{"compound": "an O vacancy near the interface of amorphous Al2O3 on bixbyite In2O3(001)", "system": "3.1 Å into the amorphous Al2O3 from interface 2, at a site bonded to 3 Al", "method": "r²SCAN", "remark": "one site in one model; one charge is only metastable; not converged with the cell's size; a lower structure may be missing; the same calculation in HSE06 missed its lab check", "charge-transition level (+2/+1) above the valence band edge of bixbyite In2O3 [eV]": 3.73, "charge-transition level (+2/0) above the valence band edge of bixbyite In2O3 [eV]": 3.13}